First-principles data

MS0 gives a (11-20) slab of BaSrPBr (No. 160) (6.8 Å thin film) a conduction band minimum below the vacuum level of 1.95 eV.